First-principles data

Calculations on Ca2Al2(B2O5)(BO3)2 (space group C2/c) with r2SCAN meta-GGA yield a volume per atom of 9.4 Å³ per atom.
With DFT (PBE), we obtain for Eu$_{4}$O$_{3}$Br$_{2}$ (space group #164) a calculated density of 6.74 g cm⁻³, a signed distance to the hull of all other phases (positive above) of 126 meV atom⁻¹, a cohesive energy per atom of 4.63 eV/atom and a N(E$_{F}$) of 0.53 per eV per atom.
With r2SCAN meta-GGA, we obtain for MnSbO$_{3}$(OH) (space group #4) a calculated density of 5.57 g cm⁻³, a signed distance to the hull of all other phases (positive above) of 46 meV atom⁻¹ and a cohesive energy per atom of 4.35 eV/atom.
Calculations on PSO2F5 (space group P1) with r²SCAN+D4 yield an E$_{f}$ of -2.20 eV/atom.